Computed values

Calculations on Al(N(CH3)2)F adsorbed on Al-terminated D023-ZrAl3(110) with RPBE//rev-vdW-DF2 (remark: the same calculation in rev-vdW-DF2 missed its lab check) yield a formation energy (against Al(s), CH4(g), NH3(g), HF(g) and H2(g)) of -0.24 eV.
Calculations on interstitial H near the SiO2/Si0.5Ge0.5(001) interface, with Si0.5Ge0.5 strained to match Si (0.6 Å into the amorphous SiO2 from interface 1, bonded to 2 Si at charge +1, bonded to 1 Si at charge -1, Fermi level at the VBM of Si0.5Ge0.5, against H2 molecules) with r²SCAN (remark: one site in one model; not checked against measurements) yield a formation energy (charge +1) of 1.29 eV.
With r²SCAN on HSE06 geometries, we obtain for the (B(C)–Si(C)) defect complex in 4H-SiC (4H polytype, charge 0, spin 1/2, on the quasi-cubic site of C and the quasi-cubic site of C, about C1 symmetry, nucleus: Si with 2 C at 1.85 Å, 1 B at 1.92 Å and 1 Si at 2.19 Å, 1.92 Å from the atom with the most spin) a net spin on the atom (in its Voronoi cell) of 0.111 electrons.
With HSE06 on r²SCAN geometries, we obtain for a Zn atom (bonded to 4 O and 1 H; to 5 O without the defect; 2.10 Å from the defect) at an O vacancy holding one H (charge -1; as H on metal; the missing O was bonded to 1 In and 3 Zn; nearest metals Zn at 2.2 Å, Zn at 2.2 Å, Zn at 2.2 Å, In at 2.3 Å and Zn at 2.7 Å) in amorphous indium zinc oxide with an atomic In:Zn ratio of 1:1 (remark: such values missed their lab check; a learned potential made the glass; it may ionize in a larger cell; metals trap two of the electrons, and in HSE06 such forms are almost never as stable as charge +1; the sign means little, as η is near 1) a quadrupole coupling C_Q of ⁶⁷Zn of -29.1 MHz.
Calculations on the (Y(Hf)–Va(O)) defect complex in ordered Hf0.5Zr0.5O2 (Pc) (polar orthorhombic phase, Hf and Zr in alternate (001) planes, charge -1, on the O site with 2 Hf at 2.12 to 2.24 Å and 2 Zr at 2.15 to 2.26 Å, atom: Hf with 6 O at 2.04 to 2.28 Å, 2.3 Å from the defect) with r²SCAN ΔSCF (remark: such values missed their lab check, which had only other elements; the frozen core may make Hf's shifts 10 to 20% too large) yield a core-level Hf 4f binding-energy shift (relative to the perfect crystal) of -0.76 eV, an initial-state part of the Hf 4f shift (relative to the perfect crystal) of -0.41 eV and a final-state (screening) part of the Hf 4f shift (relative to the perfect crystal) of -0.35 eV.
With harmonic transition-state theory on RPBE//rev-vdW-DF2, we obtain for the dissociation of adsorbed HI into adsorbed H and I on Ru(0001) with 2.0 preadsorbed CH2CHCHCH2 per nm² (1.02 nm² cell) (remark: any barrier to entering the layer is left out) a log10 of the reaction probability per collision from the gas (300 °C, if the layer doesn't block it) of -5.3.
With PBE0-D3(BJ)//ωB97X-D3(BJ), we obtain for the ligand-exchange pathway from HfH3Cl + BH3 to HfH4 + BH2Cl in the gas phase (remark: not checked against measurements) a reaction enthalpy at 298 K of 121.8 kJ/mol.
With r²SCAN+rVV10, we obtain for a bilayer of GaSe-type GaInS2 (S-In-Ga-S from the bottom) on PtSe2 in AbC CaaC stacking (sites lettered from the bottom, anions in capitals, strained to a common lattice) (remark: not checked against measurements) an energy relative to AbC AbbA stacking of 71.48 meV per unit cell, an interlayer spacing between the facing atomic planes of 3.762 Å and an electrostatic potential step (vacuum above minus below) of 415.3 mV.
With r²SCAN+rVV10, we obtain for the reaction Si-H + CH3OH → Si-OCH3 + H2 of one molecule with one Si-H bond in hydrogenated amorphous silicon carbide (SiC:H) with 42% H (modelled as Si40C44H60) (at one 1.49 Å bond picked as typical, with the attacked Si bonded to 1 H and 3 C, and the leaving H to 1 Si, at the transition state) (remark: the glass is a bond-switching model) an imaginary wavenumber with the rest of the glass held still of 1082 cm-1, a distance from the attacked Si to the leaving H of 1.76 Å, a distance from the attacked Si to the molecule's O of 1.88 Å, a distance from the molecule's O to the transferred H of 1.11 Å and a distance from the leaving H to the transferred H of 1.11 Å.
With HSE06 ΔSCF on r²SCAN+rVV10 geometries, we obtain for an O atom (bonded to H and C; donating an H bond to O) of intact adsorbed acetic acid on hydroxyl-terminated monoclinic HfO2 (-111) (terminal OH: 2.3 nm⁻², bridging OH: 2.3 nm⁻², H2O: 2.3 nm⁻²) (coverage 0.76 per nm²) (remark: not checked against measurements; at best metastable, as a reacted form is lower) a core-level O 1s binding-energy shift (relative to O bonded to H and C in gaseous AcOH) of -2.06 eV.
Calculations on diffusion of the interstitial C along the coincidence interface of Si-terminated NiSi2(111) with Ti-terminated TiN(111) (matched at 7:12 surface cells, rotated by 10.9°, TiN strained by -2.8% and -2.8%) with RPBE (remark: the same calculation in r2SCAN missed its lab check; an idealized interface) yield a segregation energy from the same defect in bulk NiSi2 (negative if bound) of -2.16 eV.
Calculations on 2H-MoS2 (P63/mmc) substitutionally doped with phosphorus to 5.8×10²⁰ cm⁻³ (1.56% of the sulfur sites) (bulk layered crystal, periodic array of neutral dopants, at the undoped r2SCAN+rVV10 lattice, no spin-orbit coupling) with HSE06 on r²SCAN+rVV10 geometries (remark: not checked against measurements) yield an energy of the conduction valley at K relative to the valley between Γ and K (undoped host) of -0.001 eV and a change on doping in the energy of the conduction valley at K relative to the valley between Γ and K of 0.004 eV.
With ωB97M-V//ωB97X-D3(BJ), we obtain for the gas-phase abstraction Ru(Me-amd)2(CO)2 + CH3 → Ru(CH3NC(CH3)NCH2)(Me-amd)(CO)2 + CH4 (Me-amd: N,N'-dimethylacetamidinate) a Eckart tunneling factor at the highest transition state (100 °C) of 4.2, a Eckart tunneling factor at the highest transition state (200 °C) of 2.4, a Eckart tunneling factor at the highest transition state (300 °C) of 1.8 and a Eckart tunneling factor at the highest transition state (400 °C) of 1.5.
Calculations on the etch step (*O)2SnF2 + HF(g) + H2O(g) → (*O)SnF3···*OH + H2O(g) (HF adding across the Sn-O back bond, with H2O as the proton's relay; once the site has reacted with 1 HF; Sn in place of the reacting Si atom; the site also has a dative bond to *OH) on hydroxylated α-cristobalite SiO2(101) (4.9 OH/nm², single silanols) (1.63 nm² cell) with rev-vdW-DF2//r²SCAN+rVV10 (remark: not checked against measurements) yield a co-adsorption energy of both molecules before reaction (negative if bound) of -1.65 eV.
Calculations on a free-standing wurtzite (P6_3mc) AlN(0001) slab with 2 cation layers (2×2 cell, with 3 × (OH⁻ added on the positive face and H⁺ added on the negative face) per 33 Å² cell) with HSE06 on r²SCAN+rVV10 geometries (remark: not checked against measurements; it may have no barrier to the lower form; rough, as the bare film leaves this phase; only metastable) yield an energy change from the bare film (per pair of charges put on the faces, taking up H2O, negative if favorable) of -1.701 eV.
With binary-encounter-Bethe (BEB) theory on G0W0 levels//ωB97X-D3(BJ), we obtain for gaseous AsCl2(OEt) (name: dichloro(ethoxy)arsine) (remark: not checked against measurements) an electron energy at the peak of the ionization cross section of 72 eV.
Calculations on an F atom (bonded to C, and to Mg of the surface) of intact adsorbed hexafluoroacetylacetone (enol) on bare MgO(100) (coverage 0.71 per nm²) with r²SCAN+rVV10 (remark: at best metastable, as a reacted form is lower; a bond of the surface opens) yield a bond length F-C of 1.37 Å, a bond length F-Mg (to the surface) of 2.26 Å and a height above the adsorbate-free surface's top heavy atom of 2.3 Å.
With ωB97M-V//ωB97X-D3(BJ), we obtain for the gas-phase dissociation Cr(CO)5(CNMe)⁻ (in loosely held pieces) → Cr(CO)4(CNMe)⁻ + CO (CNMe: methyl isocyanide) (remark: not checked against measurements; the double hybrid and the other functionals disagree) a dissociation energy at 0 K of 0.71 eV.
Calculations on H at an interstitial site in low-density amorphous InGaZnO4, ρ = 4.75 g cm⁻³ (mean over samples) with HSE06 (relaxed in HSE06) + transition-state theory with r²SCAN prefactors (remark: a learned potential made the glass; the activation energy is too high, to judge by measurements) yield a log10 of the defect's diffusivity in cm²/s (charge +1, at 100 °C) of -20.5, a log10 of the defect's diffusivity in cm²/s (charge +1, at 200 °C) of -16.5, a log10 of the defect's diffusivity in cm²/s (charge +1, at 300 °C) of -14.0 and a log10 of the defect's diffusivity in cm²/s (charge +1, at 400 °C) of -12.1.
Calculations on SiF3N(CH3)2 adsorbed at the Si-terminated ZrSi2(021) surface, indexed with c < a < b with RPBE//rev-vdW-DF2 (remark: the same calculation in rev-vdW-DF2 missed its lab check) yield an adsorption energy (negative if bound) of 0.21 eV and a formation energy (against CH4(g), NH3(g), SiH4(g), HF(g) and H2(g)) of -1.43 eV.
With r²SCAN, we obtain for vacancy-mediated migration of cadmium in ZrN (Fm-3m) (on N's site, paired with a vacancy of N, rich limits set by the pure elements or spontaneous vacancies, ignoring other compounds) (remark: this method missed its lab check; diffusion in real samples may be far faster) an activation energy of diffusion with equilibrium vacancies (Zr-rich) of 3.17 eV and an activation energy of diffusion with equilibrium vacancies (N-rich) of 5.39 eV.
With HSE, we obtain for a Zn atom (bonded to 4 O at 1.94 to 2.09 Å; 4.7 Å from the defect's centre; 0.5 Å into the amorphous InGa3Zn2O8 from the interface) at an O vacancy with added H (charge +3; 4.2 Å into the amorphous InGa3Zn2O8 from the interface) in a stack of amorphous HfO2 on amorphous InGa3Zn2O8 (remark: one small model of the interface; includes a wider rearrangement of the stack; atoms move off their sites; the passivant doesn't stay bonded at the defect) an intrinsic-atomic-orbital (IAO) charge of Zn (ground state) of 1.49 e.
With GGA-PBEsol, we obtain for a single Pt adatom on Mo(110) under 3% of biaxial compression (remark: not checked against measurements) a hopping diffusion barrier in the easiest direction of 0.596 eV.
Calculations on the antipolar Pbca phase of HfO2 with Nd substituted on 6.25% of the cation sites and 1.56% of the O sites vacant for charge compensation (clamped to the polar phase's (001) plane at -2% biaxial strain, in its own lowest orientation, one quasi-random Hf30Nd2O63 cell) with r²SCAN+rVV10 yield an effective coordination number of Nd of 6.4, a mean bond length of Nd of 2.341 Å, an effective coordination number of Hf of 6.7, a mean bond length of Hf of 2.132 Å, an effective coordination number of O of 3.4 and a mean bond length of O of 2.135 Å.
With HSE, we obtain for a Cu substitutional on B in zinc blende BN (charge -1, spin 1/2, about Cs symmetry, nucleus: Cu with 4 N at 1.81 to 1.82 Å, part of the defect and with the most spin) (remark: transition-metal guests' couplings missed their lab check; the orbital term is left out, and may be large) an axial ⁶³Cu hyperfine coupling b (A∥ = a + 2b) of -174 MHz.
With r²SCAN+rVV10, we obtain for Pb adatom on free-standing 1H-MoSe2 monolayer with a Mo monovacancy (remark: this method missed its lab check) a binding energy (at its deepest site, against the free atom, positive if bound) of 3.87 eV, an energy relative to the free atom (at the transition state for passing through) of -2.46 eV, an energy relative to bulk Pb (at its deepest site) of -0.77 eV, an energy relative to bulk Pb (at the transition state for passing through) of 0.65 eV, an energy relative to an adatom on the pristine sheet (at its deepest site) of -2.82 eV and an energy relative to an adatom on the pristine sheet (at the transition state for passing through) of -1.40 eV.
Calculations on Rh(CH2CHCH2)(CO)2* → Rh(CH2CHCH2)(CO)* + CO* on Rh(111) precovered with 9.9 H atoms/nm² (1.01 nm² cell) with harmonic transition-state theory on optB88-vdW//rev-vdW-DF2 (remark: the same calculation in rev-vdW-DF2 missed its lab check on clean surfaces' barriers; may be too fast, as any rise to the separated fragments isn't counted) yield a log10 of the forward rate constant in s⁻¹ (200 °C) of 10.3, a log10 of the forward rate constant in s⁻¹ (300 °C) of 10.7, a log10 of the forward rate constant in s⁻¹ (400 °C) of 10.9 and a log10 of the reaction probability per collision from the gas (300 °C, if the layer doesn't block it) of 0.0.
With HSE06 on r²SCAN geometries, we obtain for a Zn atom (bonded to 4 O and 1 H; to 4 O without the defect; 1.82 Å from the defect) at interstitial H (charge -1; as H on metal; nearest metals Zn at 1.7 Å, Zn at 1.8 Å, Ga at 3.0 Å, Ga at 3.1 Å and Ga at 3.1 Å) in amorphous gallium zinc oxide with an atomic Ga:Zn ratio of 1:1 (remark: such values missed their lab check; a learned potential made the glass; usually not the lowest form at this charge; the sign means little, as η is near 1) a quadrupole coupling C_Q of ⁶⁷Zn of 23.9 MHz.
With HSE06 ΔSCF on r²SCAN geometries, we obtain for the (N(Se)–H(i)) defect complex in cubic ZnSe (charge 0, atom: Zn with 1 N at 1.99 Å and 3 Se at 2.48 to 2.54 Å, 2.0 Å from the defect) (remark: such values missed their lab check, which had only other elements) a core-level Zn 2p binding-energy shift (relative to the perfect crystal) of -0.28 eV.
Calculations on rutile GeO2:H (P42/mnm) with H_O on 1.04% of O sites, 7.5×10²⁰ cm⁻³ (periodic array of neutral dopants, at the undoped r2SCAN lattice, no spin-orbit coupling) with TASK on r²SCAN geometries (remark: not checked against measurements; the Fermi level is uncertain) yield a Fermi level above the conduction band edge of 0.595 eV.
Calculations on Y migration by the vacancy mechanism in Mo3Al (Pm-3n) (on Mo's site, paired with a vacancy of Mo) with RPBE on r²SCAN geometries (remark: not checked against measurements) yield a solute-vacancy binding energy (positive if they attract) of 1.65 eV.
Calculations on an ordered monolayer of the phosphonic acid C6H7O3P (R-PO(OH)2 → RPO3H* + ½ H2, R = phenyl) on clean (110) facet of NiAl (4.33 molecules per nm², 2 per cell) with optB88-vdW on rev-vdW-DF2 geometries (remark: not checked against measurements) yield a reaction energy per molecule (from the uncoated surface and the gas, negative if favourable) of -2.87 eV.